Computed values

With r2SCAN ΔSCF on r2SCAN+rVV10 geometries, we obtain for a surface Rh atom (bonded to 9 Rh, and to F of the adsorbate; level with the adsorbate-free surface's top heavy atom; one of 2 alike) beside intact adsorbed SF4 on pristine rhodium (111) substrate (adsorption density 1.01 nm⁻²) (remark: its lab check passed, but had no case like this) an E_B(Rh 3d5/2) (E_F = 0, calibrated to one experimental line) of 306.92 eV, a Rh 3d5/2 binding energy shift relative to the substrate peak of -0.30 eV, an initial-state contribution to the Rh 3d5/2 core-level shift relative to the substrate peak of -0.33 eV and a screening component of the substrate-referenced rhodium 3d5/2 binding-energy shift of 0.03 eV.